## gaseous MoCl5(SH), name: pentachloro(sulfanyl)molybdenum
ωB97M-V without VV10//ωB97X-D3(BJ) results
remark: not checked against measurements
mean static electronic polarizability volume α′: 22.8 Å3

## gaseous NiCp2, name: bis(cyclopentadienyl)nickel
ωB97M-V without VV10//ωB97X-D3(BJ) results
remark: not checked against measurements
mean static electronic polarizability volume α′: 19.1 Å3

## gaseous W(PF3)2, name: bis(trifluorophosphine)tungsten
ωB97M-V without VV10//ωB97X-D3(BJ) results
remark: not checked against measurements
mean static electronic polarizability volume α′: 15.9 Å3

## gaseous SeMe(SMe), name: (methanethiolato)(methyl)selenium
ωB97M-V without VV10//ωB97X-D3(BJ) results
remark: not checked against measurements
mean static electronic polarizability volume α′: 11.6 Å3

## gaseous MoCp(CO), name: carbonyl(cyclopentadienyl)molybdenum
ωB97M-V without VV10//ωB97X-D3(BJ) results
remark: not checked against measurements; a ground state's spin is unsure
mean static electronic polarizability volume α′: 16.5 Å3

## gaseous SnEtCl2, name: dichloro(ethyl)tin
ωB97M-V without VV10//ωB97X-D3(BJ) results
remark: not checked against measurements
mean static electronic polarizability volume α′: 14.6 Å3

## gaseous MoCp(allyl), name: (allyl)(cyclopentadienyl)molybdenum
ωB97M-V without VV10//ωB97X-D3(BJ) results
remark: not checked against measurements; a ground state's spin is unsure
mean static electronic polarizability volume α′: 19.1 Å3

## gaseous GaMe2(NCO), name: (isocyanato)dimethylgallium
ωB97M-V without VV10//ωB97X-D3(BJ) results
remark: not checked against measurements
mean static electronic polarizability volume α′: 11.0 Å3